According to LAK on r2SCAN geometries, an In atom (neighbours O at 2.06, 2.07, 2.12, 2.17, 2.34 and 2.55 Å; nearest metal Ga at 2.89 Å; 3.3 Å from the defect) at interstitial H (charge 0; as H on metal; nearest metals Zn at 1.8 Å, Zn at 2.3 Å, In at 3.2 Å, Ga at 3.2 Å and In at 3.3 Å) in glassy InGaZnO4 (remark: a learned potential made the glass; the structure isn't a minimum in HSE06; the isotropic part lacks core polarization; this form is never the stable one in HSE06) has an isotropic ¹¹⁵In hyperfine coupling of -17.7 MHz, a principal ¹¹⁵In hyperfine value (smallest in size) of -17.2 MHz, a principal ¹¹⁵In hyperfine value (middle in size) of -17.8 MHz and a principal ¹¹⁵In hyperfine value (largest in size) of -18.1 MHz.
At the scalar-relativistic MP2 level, a single gas-phase pair of neutral Zn and Os atoms (lowest electronic state found, relative to the separated-atom limit) (remark: not checked against measurements) shows an interaction energy (0.9 Å apart) of 269.1 eV.
According to HSE06 ΔSCF on r2SCAN geometries, an O atom (neighbours Ga at 1.84 Å (which has 4 O), Zn at 1.95 Å (4 O), Ga at 1.98 Å (5 O)) in amorphous multicomponent oxide with In, Ga and Zn cations in a mole ratio of 1:2:1 (quenched structure 4, no defects) (remark: not checked against measurements; a learned potential made the glass) has a core-level O 1s binding-energy shift (relative to its element's mean in the defect-free film) of -0.07 eV.
According to RPBE-D3//r2SCAN+rVV10, hydroxylated monoclinic HfO2(-111) (2.3 terminal OH and 2.3 bridging OH per nm²) with adsorbed SF4 (undissociated, 0.76 molecules/nm²) (remark: not checked against measurements; partly dissociated, with a bond stretched by over 18%; at best metastable, as a reacted form is lower in r2SCAN+rVV10) has an adsorption energy (negative if bound) of -0.88 eV.
According to rev-vdW-DF2//r2SCAN+rVV10, the reaction I(g) → I(surface) on clean Pt(111) surface after uptake of 11.2 I atoms/nm² (0.80 nm² slab cell) (remark: r2SCAN+rVV10 missed its lab check; a rebuilt layer, which a real surface needn't reach; r2SCAN+rVV10's magnetism here may be an artefact) has a mean reaction energy (from zero up to this coverage) of -2.07 eV.
At the hybrid DFT (HSE06) level, CO on P's site in free-standing monolayer phosphorene (remark: depends on the cell's size; such values missed their lab check) shows a transition level above valence band (+1/0) of -0.31 eV, a transition level below conduction band (+1/0) of 1.91 eV and a transition level relative to the vacuum level (+1/0) of -5.77 eV.
At the HSE06 + Boltzmann transport with a constant mean free path level, NiTaTe2 (Pmna) (DFT structure at the r2SCAN level, a axis longest and c shortest) (remark: not checked against measurements; without dispersion, so weakly bound layers or chains may lie too far apart) shows a transverse orbital magnetoresistance Δρ/ρ (averaged over three axes, with field times mean free path at 100 T nm) of 2.4 %, a transverse orbital magnetoresistance Δρ/ρ (averaged over three axes, with field times mean free path at 1000 T nm) of 59 %, a longitudinal orbital magnetoresistance Δρ/ρ (averaged over three axes, with field times mean free path at 100 T nm) of 0.51 % and a longitudinal orbital magnetoresistance Δρ/ρ (averaged over three axes, with field times mean free path at 1000 T nm) of 11 %.
According to rev-vdW-DF2, IrF3 adsorbed on Ir(211) (remark: some starts fell apart, so it may be short-lived) has a shortest bond from adsorbate Ir to surface Ir of 2.63 Å, a shortest bond from adsorbate F to surface Ir of 2.12 Å and a longest Ir-F bond length within the adsorbate of 2.05 Å.
According to binary-encounter-Bethe (BEB) theory on Hartree-Fock orbitals with an ωB97M-V threshold, gaseous CH2FCHF2 (name: 1,1,2-trifluoroethane) (remark: not checked against measurements; its ionization threshold is unsure) has an electron energy at the peak of the ionization cross section of 111 eV.
At the PBEsol on r2SCAN geometries level, an extra Re atom in amorphous Ti42C17N41 (relaxed from the largest voids, mean over sites) (remark: not checked against measurements; a learned potential made the glass) shows a solution energy (against bulk Re) of 0.79 eV.
At the r2SCAN+rVV10 level, a 2-atom Pt cluster on bare AlN(10-10) (lowest flat-lying form) shows a shortest Pt-Pt distance within the cluster of 2.52 Å, a shortest distance to a surface N atom of 2.09 Å, a net Bader charge on the cluster of -0.74 e, a net Hirshfeld spin moment on the cluster of 1.6 μB and an adhesion energy against the free cluster frozen in this shape (positive if bound) of 5.78 eV.
At the RPBE//rev-vdW-DF2 level, the reaction AlH3* + CuI* → AlH3I* + Cu* on Cu(111) (remark: this method puts whole depositions too far uphill; a bond is so stretched that an adsorbate may be little more than its pieces) shows a reaction energy (each species adsorbed separately) of 0.14 eV.